Calculated properties

When the reaction SnCl4(g) → SnCl3* + Cl* (dissociative adsorption) at the two atoms of one dimer (bare Ge and bare Ge) on 2×1-reconstructed Ge(001), otherwise Cl-terminated (2.56 nm² cell) is calculated with transition-state theory on RPBE//r2SCAN+rVV10 (remark: r2SCAN+rVV10 missed its lab check on barriers), the lg(r/s⁻¹) per free surface site, gas → TS, 1 Torr, 300 °C is -4.7, the lg(r/s⁻¹) per free surface site, gas → TS, 1 Torr, 400 °C is -3.8 and the lg(r/s⁻¹) per free surface site, gas → TS, 1 Torr, 500 °C is -3.2.

We ran DFT-r2SCAN on interstitial Ni in amorphous Y₂O₃ (mean over cells' lowest sites) (remark: not checked against measurements; a learned potential made the glass; charge or spin leaves the guest in some cells) and found that its (0/−) acceptor level above the valence band is 3.74 eV.

We ran binary-encounter-Bethe (BEB) theory on Hartree-Fock orbitals with an ωB97M-V threshold on gaseous AsH2(iPr) (name: isopropylarsine) (remark: this method missed its lab check) and found that its peak electron-impact TICS is 12.8 Å².

When F on O's site next to P on Si's site in HfSiO4 (I41/amd) (charge +1, spin 1/2, about Cs symmetry, nucleus: O with 1 P at 1.54 Å and 2 Hf at 2.26 Å, 1.54 Å from the atom with the most spin) is calculated with DFT-HSE06 (remark: this charge is never the stable one), the spin-up minus spin-down p occupation in the atom's PAW sphere is 0.064 electrons.

We ran r2SCAN+rVV10 on GaN(101̄0) terminated by one NH₂ per top Ga and one H per top N, loaded with 6.1 HCl/nm² (0.99 nm² cell) (remark: from a provisional projection) and found that its mean ICOHP of the intact Ga–N back bonds before modification, for surface Ga bonded to 1 Cl of the added atoms is -5.46 eV and its bond-averaged ICOHP for intact back bonds from surface Ga with 1 added Cl to neighboring N, after modification is -5.55 eV.

We ran r2SCAN+rVV10 on CoCp2 adsorbed on bare TiN(111), ending in Ti (coverage 1.08 per nm², intact) (remark: partly dissociated, with a bond stretched by over 18%; may include a change of the slab's magnetic state; the slab's magnetism is unchecked; the slab's magnetism is probably much exaggerated) and found that its shortest interfacial C-Ti bond, adsorbate C to substrate Ti is 1.98 angstrom, its shortest interfacial Co-Ti bond, adsorbate Co to substrate Ti is 2.28 angstrom, its shortest interfacial H-Ti bond, adsorbate H to substrate Ti is 2.08 angstrom, its maximum change in Co–C bond length upon adsorption is 1.912 angstrom, its largest change in C–C bond distance upon adsorption is 0.146 angstrom and its maximum change in C–H bond length upon adsorption is 0.050 angstrom.

When an O atom (bonded to 2 Ga and 2 Zn at 1.84 to 2.37 Å) in non-crystalline Ga-Zn oxide of metal composition Ga:Zn = 1:2 (defect-free, quenched sample 5) is calculated with DFT-r2SCAN (remark: such values missed their lab check; a learned potential made the glass), the nuclear quadrupole coupling constant C_Q of ¹⁷O is 3.66 MHz and the EFG asymmetry parameter η is 0.31.

When a shorted capacitor of polar (Pca21) ZrO2 (001) between Ti-ended TiN(111) electrodes (8 cation planes thick, rock-salt TiN strained to fit the film, abrupt single-domain model, polarization counted from cubic fluorite, with 1/2 O removed for each outermost cation at its top interface, polarized away from the top interface) is calculated with RPBE on r2SCAN+rVV10 geometries (remark: not checked against measurements; a band edge is near the Fermi level in r2SCAN+rVV10, so carriers may spill into the film in the reference capacitor; electrons in the film probably pin an interface's barrier in the reference capacitor), the n-type Schottky barrier shift at the top interface with respect to the stoichiometric case is -0.01 eV.

We ran r2SCAN on PBEsol geometries on randomly distributed substitutional Cu on Ir sites in cubic iridium (Fm3̄m, No. 225) (12.0 per 100 lattice sites) and found that its N(E_F) is 0.89 states/(eV atom).

When an O vacancy near the interface of SiO₂ on the polar faces of 4H-SiC (1.2 Å into the amorphous SiO2 from interface 2, the C face, (000-1), of 4H-SiC against SiO2, total charge 0, reaction: Si-Si + H2O → Si-OH + H-Si) is calculated with r2SCAN+rVV10 (remark: one path at one site in one model; the top is that of the reactants' approach, before the bond breaks; the bond breaks after this top; not checked against measurements), the forward reaction barrier is 0.04 eV and the reverse reaction barrier is 2.33 eV.

We ran LAK on r2SCAN geometries on the P6₃mc phase of ZnO with 1.39% of its zinc atoms replaced by strontium (5.9×10²⁰ cm⁻³) (periodic array of neutral dopants, at the undoped r2SCAN lattice, no spin-orbit coupling) (remark: not checked against measurements) and found that its CB velocity ratio (doped/undoped, corrected for zone folding, at the E_F expected for 1 e⁻ per dopant) is 1, its conduction-band unfolding weight at the nominal Fermi energy for one electron per impurity is 97 %, its fraction of conduction-band weight on strontium at the level one electron per dopant would fill to is 0.2 % and its wavefunction weight of the undoped conduction band on the replaced atom, at the nominal Fermi level for one electron per impurity atom is 0.7 %.

We ran r2SCAN on HSE06 geometries on the lanthanum-tungsten pair (La_Hf–W_Hf) in monoclinic hafnium dioxide (charge 0, spin 1/2, about C1 symmetry, nucleus: Hf with 7 O at 2.04 to 2.22 Å, 3.38 Å from the atom with the most spin) (remark: hardly checked against measurements for such a metal; the isotropic part lacks core polarization) and found that its isotropic component of the ¹⁷⁷Hf hyperfine tensor is 25.5 MHz and its ¹⁷⁷Hf dipolar HFC A_dip (A∥ = A_iso + 2A_dip) is 0.71 MHz.

We ran r2SCAN on HSE06 geometries on the indium-zinc pair (In_Ga–Zn_Ga) in monoclinic gallia (charge 0, spin 1/2, on the Ga site with 4 O at a mean 1.84 Å and the Ga site with 6 O at a mean 2.00 Å, about Cs symmetry) and found that its total spin population on the Ga atoms is -0.02 electrons, its total spin population on the In atoms is 0.00 electrons, its total spin population on the O atoms is 0.98 electrons and its total spin population on the Zn atoms is 0.04 electrons.

We ran PBEsol ΔSCF on r2SCAN+rVV10 geometries on an O atom (in O2; bonded to O, and to C of the surface) of reacted O2 (turned into CH3O2 (with CH3 from the slab, on Si)) on amorphous SiO2 with 2.1 OSiMe3 and 2.1 OH per nm² (coverage 0.69 per nm²) (remark: not checked against measurements; one small patch, and a learned potential made the glass; the surface is metastable, as it has a lower form; other products may be lower; less sure, as electrons probably drifted into a level that the hole pulls down) and found that its O 1s binding energy shift relative to O bonded to 2 H in gas-phase H₂O is -1.34 eV.

When dissolved Sn in Ni2Si (Pnma) (rich limits set by the pure elements or spontaneous vacancies, ignoring other compounds) is calculated with PBEsol on r2SCAN geometries (remark: not checked against measurements; this route is in doubt), the Q_int (equilibrium, Ni-rich, from the most stable site) is 7.12 eV and the Q_int (equilibrium, Si-rich, from the most stable site) is 5.25 eV.

When an O atom (bonded to 2 Ga and 1 Zn; 3.67 Å from the defect) at an O vacancy (charge +2; the missing O was bonded to 2 Ga and 1 Zn; nearest metals Zn at 1.8 Å, Ga at 2.1 Å, Ga at 2.6 Å, Zn at 3.0 Å and Ga at 3.3 Å) in amorphous Ga-Zn oxide (Ga:Zn = 2:1) is calculated with DFT-r2SCAN (remark: not checked against measurements; a learned potential made the glass; without the cell's charged background, about 0.2 eV higher per unit of positive charge; with the core hole its sign may differ), the initial-state O 1s core-level shift (CLS) from the mean O binding energy in the defect-free film is -0.19 eV and the initial-state contribution to the O 1s binding energy shift, referenced to the same atom with no defect present is 0.19 eV.

When gaseous nBuSH (name: 1-butanethiol) is calculated with binary-encounter-Bethe (BEB) theory on G0W0 levels//ωB97X-D3(BJ) (remark: this method missed its lab check), the peak electron-impact TICS is 16.1 Å².

We ran r2SCAN+rVV10 on a TaC(110)/FE-Hf₀.₅Zr₀.₅O₂(001) (Pca2_1)/TaC(110) junction at zero bias (short circuit) (8 cation planes thick, ordered alloy, rock-salt TaC strained to fit the film, abrupt single-domain model, polarization counted from cubic fluorite) (remark: not checked against measurements) and found that its E_z in the film (+z along the out-of-plane polarization) is -6.8 MV/cm.

We ran TASK on N substituting for O near the a-Al₂O₃/a-InGaZn₄O₇ interface (0.0 Å into the amorphous Al2O3 from interface 1, at a site bonded to 2 Al + 2 Zn) (remark: one site in one model; the glass itself may hold the carrier; not converged with the cell's size; the same calculation in HSE06 missed its lab check) and found that its E_t − E_v (+1/-1), a-InGaZn₄O₇ is 0.65 eV.

We ran RPBE//r2SCAN+rVV10 on the reaction HBr(g) → Br(surface) + 1/2 H2(g) on silicon (111) surface, initially bare with a (2×2) adatom and rest-atom structure, with 3.9 × 10¹⁴ Br atoms/cm² adsorbed (1.53 nm² cell) (remark: r2SCAN+rVV10 missed its lab check on metals) and found that its average reaction energy from zero to this coverage is -1.51 eV.

We ran r2SCAN with HSE06 band edges on beryllium incorporated on the aluminum sublattice (Be_Al) in cubic AlGa₇As₈ (F4̄3m, No. 216) (an ordered alloy, in the growth that favours it most, with chemical potentials relative to the elements of -0.1 eV for Be and -0.94 eV for Al) (remark: not checked against measurements) and found that its E_form at the VBM (q = -1) is 0.52 eV and its formation energy with the Fermi level at midgap is -0.22 eV.

We ran r2SCAN+rVV10 on an isolated Pt adatom at the B-type step (triangular microfacet) on Ti(0001) (remark: this method missed its lab check on barriers) and found that its E_d for hopping along the lower side of the step edge is 0.162 eV, its step-down diffusion barrier via the hopping mechanism, relative to the upper-edge site is 1.376 eV and its interlayer diffusion barrier by the exchange (push-out) mechanism, from the upper step edge is 0.331 eV.

When PFO* → PF* + O* on Co(0001) is calculated with rev-vdW-DF2 (remark: this method missed its lab check), the reaction barrier measured from the adsorbed reactant is 0.71 eV.

When an O atom (bonded to 1 In and 3 Zn; 3.47 Å from the defect) at an O vacancy holding one H (charge +1; as H on metal; the missing O was bonded to 1 Ga and 3 Zn; nearest metals Zn at 1.7 Å, Zn at 2.1 Å, Ga at 2.7 Å, Zn at 2.7 Å and Ga at 3.5 Å) in amorphous mixed oxide of indium, gallium and zinc in the atomic proportions 1:3:6 is calculated with LAK on r2SCAN geometries (remark: such values missed their lab check; a learned potential made the glass), the nuclear quadrupole coupling constant C_Q of ¹⁷O is -0.78 MHz.

When cleavage on the (0001) plane of BeO (P63mc) (wurtzite structure, cut between atomic planes 1.65 Å apart, with Be outermost on one side and O on the other) is calculated with DFT-r2SCAN, the unrelaxed E_sep (opening δ = 0.15 Å) is 0.281 J/m^2, the unrelaxed E_sep (opening δ = 0.3 Å) is 0.921 J/m^2, the unrelaxed E_sep (opening δ = 0.45 Å) is 1.723 J/m^2, the unrelaxed E_sep (opening δ = 0.6 Å) is 2.583 J/m^2, the unrelaxed E_sep (opening δ = 0.8 Å) is 3.729 J/m^2 and the unrelaxed E_sep (opening δ = 1.05 Å) is 5.073 J/m^2.

When the reaction AlCl3(g) → AlCl2* + Cl* (dissociative adsorption; AlCl2 goes to the N atom and Cl to the Al atom) at two top atoms that face each other across a trough (bare Al and bare N) on AlN(101̄0) (clean surface) (1.23 nm² cell) is calculated with transition-state theory on RPBE//r2SCAN+rVV10 (remark: r2SCAN+rVV10 missed its lab check on barriers), the decadic logarithm of the unimolecular rate constant (s⁻¹) for reaction of the adsorbed complex at 1100 °C is 12.3, the decadic logarithm of the unimolecular rate constant (s⁻¹) for reaction of the adsorbed complex at 1350 °C is 12.3 and the decadic logarithm of the unimolecular rate constant (s⁻¹) for reaction of the adsorbed complex at 1600 °C is 12.4.

We ran transition-state theory with Eckart tunneling on ωB97M-V//ωB97X-D3(BJ) on the gas-phase silylation Sn(N(CH3)2)4 + Si2H6 → Sn(N(CH3)2)3(SiH3) + SiH3N(CH3)2 (remark: not checked against measurements) and found that its log₁₀ reaction probability per collision (100 °C, high-pressure limit) is -18.1, its log₁₀ reaction probability per collision (200 °C, high-pressure limit) is -15.6, its log₁₀ reaction probability per collision (300 °C, high-pressure limit) is -14.0 and its log₁₀ reaction probability per collision (400 °C, high-pressure limit) is -12.8.

We ran HSE06 on r2SCAN geometries on an O atom (bonded to 4 In; 3.18 Å from the defect) at an O vacancy holding one H (charge +1; as H on metal; the missing O was bonded to 3 In; nearest metals In at 2.2 Å, In at 2.5 Å, In at 2.6 Å, In at 2.8 Å and Ga at 3.0 Å) in non-crystalline In-Ga oxide of metal composition In:Ga = 3:1 (remark: such values missed their lab check; a learned potential made the glass) and found that its nuclear quadrupole coupling constant C_Q of ¹⁷O is 4.07 MHz.

When an O atom (bonded to 3 In and 1 Zn; 3.61 Å from the defect) at an O vacancy (charge +2; the missing O was bonded to 2 In, 1 Ga and 1 Zn; nearest metals Zn at 2.3 Å, In at 2.5 Å, In at 2.7 Å, Ga at 2.9 Å and In at 3.1 Å) in amorphous In-Ga-Zn oxide (In:Ga:Zn = 3:1:1) is calculated with LAK on r2SCAN geometries (remark: such values missed their lab check; a learned potential made the glass), the nuclear quadrupole coupling constant C_Q of ¹⁷O is 2.09 MHz.

When atomic C adsorbed on Si-terminated NbSi2(10-12) precovered with 11.7 O per nm² (1.53 nm² cell) is calculated with RPBE//rev-vdW-DF2 (remark: the same calculation in rev-vdW-DF2 missed its lab check on clean surfaces; the surface itself rearranges; the layer has a lower arrangement that the search missed; may include a further rebuilding of the surface), the formation energy relative to CH₄(g) and H₂(g) is 2.34 eV and the change in adsorption energy relative to the clean surface (positive = weaker binding) is 0.18 eV.

When an O atom (bonded to 2 Ga and 1 Zn; 3.11 Å from the defect) at an O vacancy with one H 3.7 Å away (charge -1; as H on metal; the missing O was bonded to 2 Ga and 1 Zn; the metals nearest to the vacant site are Zn at 1.4 Å, In at 1.9 Å, Zn at 2.3 Å, Ga at 3.0 Å and Zn at 3.3 Å) in amorphous mixed oxide of indium, gallium and zinc in the atomic proportions 1:1:2 is calculated with LAK on r2SCAN geometries (remark: such values missed their lab check; a learned potential made the glass; metals trap two of the electrons, and in HSE06 such forms are almost never as stable as charge +1), the nuclear quadrupole coupling constant C_Q of ¹⁷O is 5.28 MHz.

When carbon at a Σ13 (510)[001] symmetrical tilt grain boundary in body-centered cubic tungsten (interstitial, 1.3 solute atoms per nm²) is calculated with PBEsol + Landauer transport (remark: the same calculation in r2SCAN missed its lab check on pure metals' clean boundaries; may not be converged), the increase in resistance-area product over the clean boundary is 0.020 fΩ m², the RA product is 0.774 fΩ m², the mean electron reflectivity is 42.7 % and the Landauer conductance per unit area is 0.5511 ×10¹⁵ S/m².